Computed values

Calculations on tetragonal LaCoZn₂Ga [P4/mmm, tetragonal] with r2SCAN + spin-orbit coupling yield an orbital moments (spins along c, La) of -0.005 μB.

With r2SCAN + spin-orbit coupling, we obtain for tetragonal LaVNiP₂ [I-4m2, tetragonal] an orbital moments (spins along c, La) of -0.026 μB and an orbital moments (spins along a, La) of -0.014 μB.